Relaxed structures from a DFT study of an ordered monolayer of the carboxylic acid C9H18O2 (R-COOH → RCOO* + H*, R = octyl, H* on a surface anion) on bare α-Al2O3(1-102)

They can include metastable forms, forms that only their symmetry keeps from distorting, and reference structures, such as a clean host or a free molecule. Many lattices were held, and may come from another functional. Learned potentials proposed many of the starting structures, and made any amorphous part.

A slab (12 Al, 9 C, 18 H and 20 O atoms), relaxed in rev-vdW-DF2 with the first 10 atoms held:
59
Lattice="4.1846 -2.2544 0 2.4292 4.5089 0 0 0 42" pbc="T T F"
O 1.942 0.214 1
O 2.412 2.869 1
Al 1.066 1.7 1.405
Al 4.136 2.955 1.405
O 3.613 -1.349 1.92
O 4.373 1.151 1.92
Al 2.884 0.315 2.686
Al 6.163 1.457 2.686
O 1.775 1.754 3.135
O 3.791 3.577 3.135
O 3.471 -0.105 4.429
O 5.491 1.721 4.424
Al 5.287 -0.198 4.816
Al 4.411 3.176 4.821
O 1.23 0.346 5.55
O 2.91 2.348 5.539
Al 3.031 0.639 6.257
Al 2.172 4.019 6.261
O 2.832 -1.291 6.625
O 4.851 0.545 6.598
O 2.389 0.924 7.962
O 2.751 3.564 7.985
Al 1.28 2.362 8.287
Al 2.146 -1.03 8.371
O 3.996 -0.739 9.034
O 4.735 1.752 9.156
Al 3.207 0.853 9.806
Al 2.392 4.336 9.827
O 1.734 -0.234 10.062
O 2.215 2.41 10.22
H 1.467 2.275 10.859
O 3.945 0.319 11.499
O 3.586 -1.914 11.586
C 3.386 -0.737 12.014
H 3.295 2.735 12.822
H 2.021 0.463 13.052
C 2.545 -0.491 13.234
C 3.987 2.939 13.658
H 4.518 1.992 13.861
H 3.258 -0.27 14.056
H 1.432 2.212 14.605
H 0.287 -0.139 14.658
C 3.211 3.407 14.892
C 2.161 2.427 15.41
H 2.641 1.46 15.653
H 3.926 3.632 15.709
H 3.822 -0.508 16.435
H 5.116 1.657 16.395
C 5.61 0.698 16.644
C 4.576 -0.273 17.212
H 2.166 3.194 17.431
H 0.883 1.019 17.452
H 3.373 1.217 18.217
H 2.075 -0.972 18.279
C 3.868 0.258 18.46
C 2.845 -0.723 19.029
H 4.625 0.494 19.231
H 3.326 -1.669 19.328
H 2.332 -0.311 19.912

A slab (12 Al, 9 C, 18 H and 20 O atoms), relaxed in rev-vdW-DF2 with the first 10 atoms held:
59
Lattice="4.1846 -2.2544 0 2.4292 4.5089 0 0 0 42" pbc="T T F"
O 1.942 0.214 1
O 2.412 2.869 1
Al 1.066 1.7 1.405
Al 4.136 2.955 1.405
O 3.613 -1.349 1.92
O 4.373 1.151 1.92
Al 2.884 0.315 2.686
Al 6.163 1.457 2.686
O 1.775 1.754 3.135
O 3.791 3.577 3.135
O 3.472 -0.105 4.429
O 5.491 1.721 4.424
Al 5.287 -0.198 4.816
Al 4.411 3.176 4.82
O 1.23 0.346 5.549
O 2.911 2.348 5.538
Al 3.032 0.639 6.255
Al 2.172 4.018 6.259
O 2.832 -1.292 6.624
O 4.851 0.545 6.597
O 2.391 0.925 7.959
O 2.751 3.564 7.983
Al 1.282 2.362 8.285
Al 2.146 -1.031 8.369
O 4 -0.738 9.035
O 4.737 1.751 9.158
Al 3.208 0.849 9.803
Al 2.396 4.338 9.824
O 1.737 -0.238 10.053
O 2.22 2.41 10.218
H 1.483 2.272 10.865
O 3.918 0.326 11.517
O 3.621 -1.914 11.588
C 3.408 -0.744 12.037
H 1.502 -0.786 12.888
H 2.366 1.564 13.126
C 2.529 -0.583 13.252
C 2.623 0.802 13.885
H 2.761 -1.393 13.967
H 3.675 1.005 14.158
H 0.675 0.835 14.841
H 1.699 3.149 14.914
C 1.736 1 15.111
C 1.91 2.398 15.703
H 1.971 0.238 15.881
H 2.973 2.544 15.975
H 4.154 0.309 16.651
H 5.241 2.583 16.723
C 5.219 0.429 16.922
C 5.445 1.824 17.504
H 1.233 1.924 17.704
H 2.33 4.197 17.763
H 3.522 2.021 18.475
H 2.233 -0.211 18.558
C 4.591 2.124 18.737
C 2.421 -0.994 19.312
H 4.789 1.359 19.51
H 3.47 -0.889 19.637
H 1.777 -0.784 20.181

A slab (12 Al, 9 C, 18 H and 20 O atoms), relaxed in rev-vdW-DF2 with the first 10 atoms held:
59
Lattice="4.1846 -2.2544 0 2.4292 4.5089 0 0 0 42" pbc="T T F"
O 1.942 0.214 1
O 2.412 2.869 1
Al 1.066 1.7 1.405
Al 4.136 2.955 1.405
O 3.613 -1.349 1.92
O 4.373 1.151 1.92
Al 2.884 0.315 2.686
Al 6.163 1.457 2.686
O 1.775 1.754 3.135
O 3.791 3.577 3.135
O 3.472 -0.105 4.427
O 5.491 1.721 4.427
Al 5.286 -0.199 4.816
Al 4.411 3.178 4.821
O 1.231 0.344 5.545
O 2.913 2.348 5.543
Al 3.031 0.638 6.257
Al 2.17 4.021 6.26
O 2.842 -1.285 6.63
O 4.852 0.536 6.596
O 2.376 0.913 7.961
O 2.751 3.579 7.983
Al 1.277 2.366 8.288
Al 2.136 -1.017 8.371
O 3.998 -0.717 9.119
O 4.722 1.767 9.077
Al 3.205 0.857 9.82
Al 2.372 4.324 9.821
O 1.72 -0.226 10.098
O 2.188 2.4 10.152
H 1.466 2.254 10.809
O 4.116 0.929 11.505
O 5.836 2.396 11.578
C 4.727 1.953 12.013
H 1.797 0.137 12.804
H 2.987 2.46 13.063
C 4.075 2.545 13.232
C 2.007 -0.544 13.647
H 3.09 -0.467 13.851
H 4.284 1.834 14.059
H 1.204 1.994 14.584
H 2.541 4.243 14.64
C 1.187 -0.148 14.877
C 1.424 1.269 15.392
H 2.494 1.403 15.64
H 3.817 3.644 15.699
H 3.688 -0.765 16.365
H 4.806 1.5 16.42
C 4.759 -0.657 16.621
C 5.008 0.736 17.197
H 0.769 0.842 17.407
H 1.895 3.098 17.45
H 3.091 0.943 18.176
H 4.239 3.214 18.274
C 4.162 1.039 18.435
C 4.431 2.424 19.02
H 4.357 0.267 19.203
H 5.482 2.522 19.337
H 3.794 2.628 19.895

A slab (36 Al, 18 C, 36 H and 58 O atoms), relaxed in rev-vdW-DF2 with the first 30 atoms held:
148
Lattice="12.5537 -6.7633 0 2.4292 4.5089 0 0 0 42" pbc="T T F"
O 10.311 -4.295 1
O 6.126 -2.041 1
O 10.781 -1.64 1
O 1.942 0.214 1
O 6.597 0.615 1
O 2.412 2.869 1
Al 9.435 -2.809 1.405
Al 12.505 -1.554 1.405
Al 5.251 -0.554 1.405
Al 8.32 0.701 1.405
Al 1.066 1.7 1.405
Al 4.136 2.955 1.405
O 11.982 -5.858 1.92
O 7.798 -3.603 1.92
O 12.742 -3.358 1.92
O 3.613 -1.349 1.92
O 8.558 -1.104 1.92
O 4.373 1.151 1.92
Al 11.253 -4.194 2.686
Al 14.532 -3.052 2.686
Al 7.069 -1.94 2.686
Al 10.348 -0.797 2.686
Al 2.884 0.315 2.686
Al 6.163 1.457 2.686
O 10.144 -2.755 3.135
O 12.16 -0.932 3.135
O 5.96 -0.501 3.135
O 7.975 1.322 3.135
O 1.775 1.754 3.135
O 3.791 3.577 3.135
O 11.84 -4.605 4.421
O 13.855 -2.786 4.425
O 7.662 -2.352 4.43
O 9.674 -0.537 4.429
O 3.478 -0.115 4.431
O 5.488 1.713 4.435
Al 13.647 -4.709 4.82
Al 9.475 -2.449 4.821
Al 12.785 -1.319 4.818
Al 5.288 -0.212 4.82
Al 8.602 0.923 4.816
Al 4.399 3.175 4.819
O 9.601 -4.153 5.543
O 5.419 -1.915 5.547
O 7.099 0.09 5.547
O 1.228 0.338 5.521
O 2.908 2.34 5.527
O 11.282 -2.152 5.551
Al 14.714 -2.742 6.24
Al 3.029 0.633 6.236
Al 6.341 1.758 6.242
Al 11.399 -3.855 6.269
Al 7.23 -1.609 6.258
Al 10.555 -0.498 6.271
O 11.208 -5.778 6.6
O 13.21 -3.965 6.609
O 7.038 -3.54 6.592
O 9.038 -1.699 6.649
O 2.83 -1.298 6.63
O 4.852 0.52 6.633
O 2.344 0.917 7.909
O 6.975 1.34 7.934
O 2.741 3.626 7.924
O 10.718 -3.604 7.995
O 6.531 -1.384 8
O 11.136 -0.863 7.982
Al 10.541 -5.502 8.318
Al 6.385 -3.288 8.278
Al 2.076 -1.014 8.35
Al 13.806 -4.35 8.36
Al 9.66 -2.131 8.397
Al 5.435 0.051 8.361
O 12.307 -5.196 9.145
O 8.11 -2.958 9.113
O 13.074 -2.679 9.062
O 3.947 -0.756 9.136
O 4.677 1.76 9.108
O 8.87 -0.411 9.154
Al 3.048 0.959 9.642
Al 6.477 1.966 9.617
Al 11.581 -3.469 9.846
Al 7.358 -1.268 9.859
Al 10.654 -0.211 9.879
Al 2.373 4.304 9.85
O 2.184 2.447 10.046
O 10.523 -2.034 10.103
O 1.735 -0.221 10.08
O 6.338 0.206 10.094
O 10.091 -4.72 10.202
O 5.791 -2.446 10.224
H 10.383 -5.408 10.855
H 6.024 -3.141 10.878
O 7.851 -3.938 11.589
O 12.329 -3.641 11.572
O 14.073 -2.207 11.553
O 7.975 -1.676 11.584
C 13.484 -3.285 11.975
C 8.256 -2.817 12.082
H 3.516 2.623 12.081
H 10.379 -4.449 12.845
H 1.254 1.607 12.873
H 5.58 1.375 12.967
C 1.585 2.646 13.044
C 3.111 2.739 13.101
H 9.8 -2.009 13.249
C 9.062 -2.823 13.353
H 3.417 3.75 13.424
C 9.743 -4.146 13.691
H 11.415 -0.43 13.821
H 3.322 0.686 13.751
H 13.698 -3.803 14.012
C 5.244 1.648 13.988
C 3.715 1.686 14.028
H 7.77 0.316 14.083
H 8.377 -2.511 14.166
H 5.642 2.664 14.187
H 11.89 -5.659 14.285
H 11.355 -3.222 14.784
H 5.465 -0.354 14.776
C 10.625 -4.043 14.935
C 5.833 0.667 15.001
C 7.361 0.651 15.058
H 3.381 1.867 15.069
C 11.387 -5.339 15.217
H 5.303 -2.825 15.213
H 9.893 -0.566 15.368
H 13.096 -1.633 15.468
H 1.25 0.125 15.47
H 10.02 -3.755 15.817
H 7.541 -1.281 16.011
H 5.442 0.916 16.007
H 13.063 -4.331 16.14
C 7.893 -0.246 16.179
C 12.427 -5.218 16.332
C 9.416 -0.233 16.303
H 7.355 -3.725 16.523
C 0.771 0.313 16.45
H 3.299 -0.904 16.564
H 2.58 3.929 16.662
H 9.765 -0.896 17.111
H 7.441 0.073 17.136
H 11.924 -5.024 17.299
H 2.451 1.354 17.32
C 2.8 -0.773 17.539
C 1.863 0.436 17.513
H 4.672 2.809 17.756
H 3.584 -0.666 18.305
H 1.398 0.574 18.506

A slab (36 Al, 18 C, 36 H and 58 O atoms), relaxed in rev-vdW-DF2 with the first 30 atoms held:
148
Lattice="-5.94 9.0178 0 -6.6137 -2.2544 0 0 0 42" pbc="T T F"
O -4.201 0.615 1
O -2.243 2.468 1
O -8.386 2.869 1
O -6.427 4.723 1
O -10.612 6.977 1
O -5.957 7.378 1
Al -5.548 -0.554 1.405
Al -2.478 0.701 1.405
Al -6.662 2.955 1.405
Al -3.119 3.955 1.405
Al -10.847 5.209 1.405
Al -7.303 6.209 1.405
O -7.185 -1.349 1.92
O -6.425 1.151 1.92
O -4.756 3.16 1.92
O -8.941 5.415 1.92
O -3.996 5.66 1.92
O -8.181 7.914 1.92
Al -7.914 0.315 2.686
Al -4.635 1.457 2.686
Al -8.82 3.712 2.686
Al -5.485 4.824 2.686
Al -9.669 7.078 2.686
Al -6.391 8.221 2.686
O -4.839 -0.501 3.135
O -2.823 1.323 3.135
O -9.023 1.754 3.135
O -7.008 3.577 3.135
O -11.192 5.831 3.135
O -6.594 6.263 3.135
O -7.326 -0.105 4.426
O -5.311 1.72 4.427
O -9.494 3.969 4.426
O -4.896 4.409 4.429
O -9.073 6.663 4.424
O -7.067 8.481 4.438
Al -5.518 -0.195 4.82
Al -2.206 0.938 4.824
Al -6.382 3.183 4.817
Al -3.085 4.308 4.82
Al -10.572 5.425 4.811
Al -7.261 6.554 4.822
O -3.703 0.096 5.535
O -7.882 2.352 5.542
O -2.958 2.6 5.527
O -7.133 4.853 5.547
O -11.32 7.105 5.531
O -5.457 6.855 5.555
Al -9.517 7.418 6.221
Al -6.218 8.544 6.239
Al -7.768 0.643 6.263
Al -4.444 1.765 6.256
Al -8.614 3.993 6.264
Al -5.332 5.147 6.277
O -5.951 0.539 6.614
O -1.354 0.976 6.631
O -5.527 3.231 6.614
O -3.516 5.048 6.638
O -9.689 5.476 6.575
O -7.708 7.298 6.641
O -4.293 -1.377 7.944
O -8.44 0.921 7.938
O -3.873 1.368 7.946
O -5.579 8.125 7.928
O -8.029 3.659 7.984
O -6.031 5.398 8.007
Al -10.383 5.705 8.223
Al -6.212 3.474 8.33
Al -5.382 0.184 8.376
Al -2.069 1.333 8.388
Al -9.52 2.336 8.393
Al -7.105 6.842 8.366
O -1.911 -0.443 9.095
O -6.131 1.797 9.105
O -10.307 4.082 9.05
O -6.832 -0.734 9.151
O -4.463 3.816 9.176
O -8.645 6.074 9.172
Al -9.426 7.787 9.601
Al -6.035 8.775 9.625
Al -8.543 4.273 9.831
Al -4.253 2.04 9.879
Al -5.189 5.532 9.853
Al -7.676 0.968 9.95
O -4.43 0.173 10.059
O -2.476 2.056 10.102
O -8.648 2.472 10.089
O -6.212 7.015 10.076
O -6.7 4.333 10.247
O -10.877 6.605 10.26
H -10.575 5.863 10.847
H -6.411 3.643 10.897
O -9.385 4.641 11.53
O -6.84 0.788 11.641
O -5.148 2.284 11.564
O -4.471 5.406 11.598
C -5.678 1.179 11.992
H -2.996 0.655 12.086
C -9.997 3.619 12.056
H -5.114 -0.706 12.737
H -7.354 3.335 12.787
H -0.756 -0.193 13.012
C -4.93 0.349 13.004
C -3.435 0.651 13.098
H -2.803 4.149 13.099
C -9.414 2.985 13.289
H -3.285 1.678 13.478
H -8.807 7.642 13.615
C -8.019 3.482 13.654
H -8.04 4.571 13.832
C -2.688 -0.345 13.982
C -1.182 -0.08 14.03
H -5.427 0.5 13.983
H -10.135 3.144 14.115
H -5.383 3.114 14.218
H -10.981 5.98 14.222
H -1.008 0.977 14.313
H -7.432 1.667 14.667
H -6.484 6.969 14.668
C -7.417 2.759 14.858
H -3.095 -0.316 15.012
C -6.384 8.019 15.005
C -5.98 3.204 15.146
C -11.517 6.104 15.185
H -5.975 4.282 15.402
H -5.48 -1.843 15.45
H -3.308 2.629 15.457
H -8.78 5.629 15.621
H -8.048 2.917 15.753
H -4.257 6.449 15.976
H -6.882 8.075 15.993
H -5.402 1.325 16.051
C -5.301 2.408 16.263
C -10.835 5.262 16.266
C -3.818 2.739 16.434
C -9.391 5.682 16.536
H -7.735 -0.324 16.568
H -3.703 3.804 16.717
H -9.346 6.723 16.899
H -3.283 0.796 17.208
H -5.834 2.575 17.219
H -11.423 5.338 17.2
H -8.915 5.042 17.297
C -3.108 1.858 17.464
C -1.605 2.124 17.54
H -8.013 0.919 17.807
H -1.115 1.484 18.291
H -3.568 2.011 18.457

A slab (36 Al, 18 C, 36 H and 58 O atoms), relaxed in rev-vdW-DF2 with the first 30 atoms held:
148
Lattice="12.5537 -6.7633 0 2.4292 4.5089 0 0 0 42" pbc="T T F"
O 10.311 -4.295 1
O 6.126 -2.041 1
O 10.781 -1.64 1
O 1.942 0.214 1
O 6.597 0.615 1
O 2.412 2.869 1
Al 9.435 -2.809 1.405
Al 12.505 -1.554 1.405
Al 5.251 -0.554 1.405
Al 8.32 0.701 1.405
Al 1.066 1.7 1.405
Al 4.136 2.955 1.405
O 11.982 -5.858 1.92
O 7.798 -3.603 1.92
O 12.742 -3.358 1.92
O 3.613 -1.349 1.92
O 8.558 -1.104 1.92
O 4.373 1.151 1.92
Al 11.253 -4.194 2.686
Al 14.532 -3.052 2.686
Al 7.069 -1.94 2.686
Al 10.348 -0.797 2.686
Al 2.884 0.315 2.686
Al 6.163 1.457 2.686
O 10.144 -2.755 3.135
O 12.16 -0.932 3.135
O 5.96 -0.501 3.135
O 7.975 1.322 3.135
O 1.775 1.754 3.135
O 3.791 3.577 3.135
O 11.841 -4.613 4.429
O 13.861 -2.784 4.43
O 7.663 -2.358 4.425
O 9.681 -0.533 4.421
O 3.469 -0.108 4.435
O 5.478 1.717 4.431
Al 13.65 -4.706 4.816
Al 9.477 -2.445 4.818
Al 12.783 -1.322 4.821
Al 5.289 -0.212 4.819
Al 8.6 0.919 4.82
Al 4.401 3.175 4.82
O 11.291 -2.154 5.543
O 5.411 -1.918 5.527
O 7.093 0.088 5.522
O 1.227 0.345 5.547
O 2.906 2.348 5.548
O 9.608 -4.159 5.551
Al 7.227 -1.617 6.241
Al 3.038 0.629 6.243
Al 6.349 1.754 6.237
Al 11.389 -3.856 6.271
Al 14.719 -2.735 6.259
Al 10.551 -0.489 6.27
O 11.22 -5.784 6.649
O 13.212 -3.957 6.593
O 7.034 -3.545 6.609
O 9.049 -1.706 6.6
O 2.822 -1.295 6.634
O 4.846 0.525 6.631
O 6.577 -1.349 7.925
O 2.34 0.928 7.935
O 6.963 1.339 7.91
O 10.764 -3.572 7.983
O 11.134 -0.92 7.995
O 2.737 3.568 8.001
Al 13.782 -4.364 8.279
Al 9.648 -2.112 8.319
Al 10.518 -5.501 8.398
Al 6.384 -3.26 8.36
Al 2.11 -1.066 8.361
Al 5.497 0.053 8.351
O 8.182 -2.952 9.062
O 13.108 -2.741 9.114
O 3.954 -0.759 9.11
O 8.931 -0.468 9.145
O 4.683 1.756 9.138
O 12.388 -5.215 9.155
Al 3.135 0.857 9.618
Al 6.611 1.95 9.644
Al 7.346 -1.284 9.85
Al 10.772 -0.124 9.848
Al 11.574 -3.615 9.88
Al 2.379 4.323 9.86
O 5.9 -2.461 10.047
O 10.123 -4.727 10.104
O 1.742 -0.226 10.096
O 6.348 0.204 10.081
O 10.546 -2.057 10.203
O 2.257 2.367 10.225
H 9.811 -2.191 10.856
H 1.548 2.178 10.878
O 7.785 -4.101 11.573
O 12.434 -3.5 11.59
O 14.253 -2.15 11.586
O 8.03 -1.857 11.553
C 7.45 -2.94 11.975
C 13.147 -2.546 12.084
H 5.332 -1.23 12.081
H 10.627 -1.632 12.834
H 8.13 0.821 12.866
C 6.392 -2.846 13.042
H 3.161 -0.183 12.957
C 5.642 -1.515 13.101
H 10.565 -5.333 13.274
C 12.699 -1.884 13.36
H 6.322 -0.712 13.435
C 11.214 -2.023 13.679
H 6.229 2.051 13.732
H 10.948 -3.089 13.786
H 6.892 -3.049 14.01
C 4.424 -1.587 14.02
C 3.56 -0.325 13.982
H 1.055 1.053 14.059
H 13.32 -2.309 14.174
H 4.192 0.559 14.199
H 8.775 -1.045 14.27
H 4.183 3.267 14.74
H 11.109 -0.187 14.805
C 10.813 -1.248 14.934
C 2.404 -0.377 14.981
C 1.554 0.893 15.036
H 4.75 -1.776 15.061
C 9.309 -1.315 15.201
H 2.215 1.768 15.197
H 11.701 -4.426 15.324
H 9.022 -2.362 15.426
H 6.902 0.01 15.476
H 11.374 -1.617 15.814
H 14.819 -2.272 15.983
H 2.814 -0.576 15.99
H 9.238 0.618 16.17
C 0.507 0.847 16.151
C 12.235 -4.636 16.264
C 8.838 -0.403 16.335
C 7.316 -0.322 16.448
H 12.882 -3.769 16.482
H 6.902 -1.335 16.626
H 4.921 1.141 16.607
H 11.483 -4.702 17.067
H 1.017 0.649 17.112
H 9.27 -0.744 17.295
H 7.277 1.623 17.383
C 6.824 0.626 17.542
C 5.3 0.758 17.57
H 4.821 -0.219 17.752
H 4.964 1.448 18.36
H 7.189 0.277 18.524
